DFT results

ScGeSbTe₄ [R3m] by HLE17 -> theoretical direct band gap 0.323 eV
InZnMg [P-62m], on the lattice of MgZnAl by DFT (r2SCAN) -> phonon-limited basal-plane resistivity at 300 K 9.546 uOhm cm, ρc (phonon-limited, 300 K) 8.125 uOhm cm, dimensionless electron–phonon coupling λel-ph 0.393, electron MFP at 300 K 12.96 nm
Ag₂CdSc [P4mm] by DFT (r2SCAN) -> electronic density of states near the Fermi level (within about 0.2 eV) 0.613 states/eV per atom, Fermi velocity averaged over the Fermi surface 4.465 10⁵ m/s, orientationally averaged unscreened plasma frequency 4.812 eV, Drude plasma frequency for light polarized in the basal plane 4.739 eV, c-axis Drude plasma frequency 4.954 eV, orientationally averaged ρλ figure of merit 11.80 10⁻¹⁶ Ω m²
TiPtCu2 [Cmcm] by EAM (force field) -> atomic volume 13.6 Å3/atom
CaMg3H4As4 [P2] by DFT (PBEsol) -> bulk modulus K 26 GPa
ZnAuNiY [R3m], +1.5% biaxial strain in the (0001) plane by MS-PBEl -> atomic volume 18.6 Å3/atom
Cu2CdSiSe2Te2 [Fmm2] by DFT (PBEsol) -> theoretical direct band gap 0.193 eV
Pd3SeS5 [R3] by rVV10 -> atomic volume 18.7 Å3/atom
AgTaWMo [Pmmm] by PET-MAD-S 1.6 (machine-learned potential) (remark: without LO-TO splitting) -> ω_max(Γ) 244 cm-1
GaRb₂H₅ [I4mm], on the lattice of Rb2AuH5 by HISS -> theoretical direct band gap 2.432 eV
CdSr₂Sb₂ [Cmc2₁], -0.5% uniaxial strain along [001] by revM11 -> theoretical band-gap energy 5.15 eV
Ni₄CdSc [F-43m], +2% uniaxial strain along [001] by r²SCAN+SOC -> electronic density of states near the Fermi level (within about 0.2 eV) 0.639 states/eV per atom, E(ε) − E(0) 2.718 meV/atom, σ (uniaxial, tension positive) 3.270 GPa
WB4 [P63/mmc] by DFT (PBEsol) -> ΔEf -0.27 eV atom⁻¹
Cd2HgZnTe4 [P3m1] by Stillinger-Weber (force field) -> atomic volume 32.4 Å3/atom
AgK₂Sb [Cmcm] by DFT (r2SCAN) -> average electronic part of the relative permittivity 6.490, mean long-wavelength refractive index 2.548
ordered Sr₀.₅Ca₀.₅AlSiO₄F [C2], -1.5% biaxial strain in the (010) plane by DFT (PBEsol) -> lowest ω_opt(Γ) (< 0 if imaginary) 66.80 cm-1, average electronic part of the relative permittivity 2.993, mean long-wavelength refractive index 1.730
ordered MgAl₀.₅Ga₁.₅O₄ [R-3m] by MACE-MPA-0 (machine-learned potential) -> bulk modulus K 164 GPa
AlMnSi [I4/mmm] by PET-OMat-S (machine-learned potential) -> lowest ω_opt(Γ) (< 0 if imaginary) 122.3 cm-1
Cd4SSe3 [Cm] by DFT (r2SCAN) (remark: without LO-TO splitting) -> ω_max(Γ) 257 cm-1
ordered Ba₀.₅Sr₀.₅AgSb₀.₂₅As₀.₇₅ [Cm] by DFT (r2SCAN) -> mixing energy relative to BaSrAg₂Sb₂ and BaSrAg₂As₂ in the P-3m1 structure 9.085 meV/atom
Pb₄SrSe₅ [Immm] by GAM -> ΔEf -0.70 eV atom⁻¹
InRu₂Y₃ [P4/mmm], -2% biaxial strain in the (110) plane by DFT (r2SCAN) -> strain perpendicular to the (110) plane 1.811 %
HfPt2O6 [P-31m] by DFT (r2SCAN) (remark: doubtful) -> electron band mass 0.79 m0
InCuY [C2/m] by DFT (PBEsol) -> room-temperature resistivity 32.5 uOhm cm
Pd₃CaSr₂Si₆ [C2/m] by DFT (r2SCAN) -> ΔEf -0.62 eV atom⁻¹
PdRb₂H₂ [I4/mmm] by MS2 -> atomic volume 23.8 Å3/atom
MgSn2S2Se [Immm] by SCAN0 -> theoretical band-gap energy 1.18 eV
HfSH₂ [R3m] by DFT (r2SCAN) -> ΔEf -1.01 eV atom⁻¹
Pt₂ZnSi₂ [C2/m] by DFT (PBEsol) -> electronic density of states near the Fermi level (within about 0.4 eV) 0.270 states/eV per atom
ordered In₀.₅Ga₀.₅As [Pmm2] by PBEsol+D3(BJ) (remark: doubtful: it includes the strain energy of another functional's geometry) -> ΔEf 0.02 eV atom⁻¹
Al₃CuIr₂Zr₃ [P-62m] by TM -> electronic density of states near the Fermi level (within about 0.2 eV) 0.350 states/eV per atom
ordered In₀.₇₅Ga₀.₂₅ [Pm-3m] by DFT-LDA -> bulk modulus K 54 GPa